Rb2In2As2O (C2/m, monoclinic) / r²SCAN+rVV10 / RMS atomic displacement (Rb, a axis, 298 K): 0.128 Å / b-axis RMS displacement of Rb at 298 K: 0.141 Å / rms vibrational amplitude of rubidium in the c direction at 298 K: 0.135 Å / RMS atomic displacement (In, a axis, 298 K): 0.088 Å / b-axis RMS displacement of In at 298 K: 0.100 Å / rms vibrational amplitude of indium in the c direction at 298 K: 0.114 Å
Lu2GeO5 (P21/c, monoclinic) / r²SCAN / RMS atomic displacement (Lu, a axis, 298 K): 0.067 Å / b-axis RMS displacement of Lu at 298 K: 0.062 Å / rms vibrational amplitude of lutetium in the c direction at 298 K: 0.069 Å / RMS atomic displacement (Ge, a axis, 298 K): 0.064 Å / b-axis RMS displacement of Ge at 298 K: 0.055 Å / rms vibrational amplitude of germanium in the c direction at 298 K: 0.068 Å
FeV2O4 (I41/a) / r²SCAN+U / rms vibrational amplitude of iron in the c direction at 298 K: 0.071 Å / rms displacement of Fe perpendicular to c at 298 K: 0.091 Å / rms vibrational amplitude of vanadium in the c direction at 298 K: 0.069 Å / rms displacement of V perpendicular to c at 298 K: 0.065 Å / rms vibrational amplitude of oxygen in the c direction at 298 K: 0.075 Å / rms displacement of O perpendicular to c at 298 K: 0.074 Å
1:2 ordered perovskite Ba3NiNb2O9 / r²SCAN+U / rms vibrational amplitude of oxygen in the c direction at 298 K: 0.082 Å / rms displacement of O perpendicular to c at 298 K: 0.082 Å
CsY(SeO3)Cl2 (P21/c, monoclinic) / r²SCAN+rVV10 / RMS atomic displacement (Cs, a axis, 298 K): 0.147 Å / b-axis RMS displacement of Cs at 298 K: 0.233 Å / rms vibrational amplitude of cesium in the c direction at 298 K: 0.171 Å / RMS atomic displacement (Y, a axis, 298 K): 0.085 Å / b-axis RMS displacement of Y at 298 K: 0.085 Å / rms vibrational amplitude of yttrium in the c direction at 298 K: 0.146 Å
FeIn(BO3)2 (R-3, rhombohedral) / r²SCAN+U / rms vibrational amplitude of oxygen in the c direction at 298 K: 0.084 Å / rms displacement of O perpendicular to c at 298 K: 0.067 Å
GeNb3S6 (P63/mcm, hexagonal) / r²SCAN / rms vibrational amplitude of germanium in the c direction at 298 K: 0.213 Å / rms displacement of Ge perpendicular to c at 298 K: 0.113 Å / rms vibrational amplitude of niobium in the c direction at 298 K: 0.072 Å / rms displacement of Nb perpendicular to c at 298 K: 0.063 Å / rms vibrational amplitude of sulfur in the c direction at 298 K: 0.080 Å / rms displacement of S perpendicular to c at 298 K: 0.074 Å
Ca2ZrTiO6 (P21/c, monoclinic) / r²SCAN / RMS atomic displacement (Ti, a axis, 298 K): 0.064 Å / b-axis RMS displacement of Ti at 298 K: 0.063 Å / rms vibrational amplitude of titanium in the c direction at 298 K: 0.062 Å / RMS atomic displacement (O, a axis, 298 K): 0.079 Å / b-axis RMS displacement of O at 298 K: 0.080 Å / rms vibrational amplitude of oxygen in the c direction at 298 K: 0.081 Å
SrCaS2 (P4/nmm, tetragonal) / r²SCAN+rVV10 / rms vibrational amplitude of strontium in the c direction at 298 K: 0.090 Å / rms displacement of Sr perpendicular to c at 298 K: 0.083 Å / rms vibrational amplitude of calcium in the c direction at 298 K: 0.087 Å / rms displacement of Ca perpendicular to c at 298 K: 0.099 Å / rms vibrational amplitude of sulfur in the c direction at 298 K: 0.089 Å / rms displacement of S perpendicular to c at 298 K: 0.091 Å
CsLuSe2 (R-3m, rhombohedral) / r²SCAN+rVV10 / rms vibrational amplitude of cesium in the c direction at 298 K: 0.117 Å / rms displacement of Cs perpendicular to c at 298 K: 0.136 Å / rms vibrational amplitude of lutetium in the c direction at 298 K: 0.095 Å / rms displacement of Lu perpendicular to c at 298 K: 0.089 Å / rms vibrational amplitude of selenium in the c direction at 298 K: 0.093 Å / rms displacement of Se perpendicular to c at 298 K: 0.094 Å
Ba3ScIrO6 (R-3c, rhombohedral) / r²SCAN / rms vibrational amplitude of oxygen in the c direction at 298 K: 0.079 Å / rms displacement of O perpendicular to c at 298 K: 0.085 Å
TlCoUS3 (Cmcm, orthorhombic) / r²SCAN / RMS atomic displacement (U, a axis, 298 K): 0.077 Å / b-axis RMS displacement of U at 298 K: 0.110 Å / rms vibrational amplitude of uranium in the c direction at 298 K: 0.081 Å / RMS atomic displacement (S, a axis, 298 K): 0.100 Å / b-axis RMS displacement of S at 298 K: 0.112 Å / rms vibrational amplitude of sulfur in the c direction at 298 K: 0.103 Å
ZnAlCrO4 (Imma, orthorhombic) / r²SCAN+U / RMS atomic displacement (Cr, a axis, 298 K): 0.055 Å / b-axis RMS displacement of Cr at 298 K: 0.053 Å / rms vibrational amplitude of chromium in the c direction at 298 K: 0.053 Å / RMS atomic displacement (O, a axis, 298 K): 0.063 Å / b-axis RMS displacement of O at 298 K: 0.064 Å / rms vibrational amplitude of oxygen in the c direction at 298 K: 0.062 Å
alpha-Na2S2 (P-62m, hexagonal) / r²SCAN / rms vibrational amplitude of sodium in the c direction at 298 K: 0.146 Å / rms displacement of Na perpendicular to c at 298 K: 0.136 Å / rms vibrational amplitude of sulfur in the c direction at 298 K: 0.119 Å / rms displacement of S perpendicular to c at 298 K: 0.134 Å
LaCoSi3 (I4mm, tetragonal) / r²SCAN / rms vibrational amplitude of lanthanum in the c direction at 298 K: 0.071 Å / rms displacement of La perpendicular to c at 298 K: 0.068 Å / rms vibrational amplitude of cobalt in the c direction at 298 K: 0.062 Å / rms displacement of Co perpendicular to c at 298 K: 0.065 Å / rms vibrational amplitude of silicon in the c direction at 298 K: 0.072 Å / rms displacement of Si perpendicular to c at 298 K: 0.083 Å
Rb4SnO4 (P-1, triclinic) / r²SCAN / RMS atomic displacement (Rb, a axis, 298 K): 0.141 Å / b-axis RMS displacement of Rb at 298 K: 0.147 Å / rms vibrational amplitude of rubidium in the c direction at 298 K: 0.153 Å / RMS atomic displacement (Sn, a axis, 298 K): 0.103 Å / b-axis RMS displacement of Sn at 298 K: 0.105 Å / rms vibrational amplitude of tin in the c direction at 298 K: 0.110 Å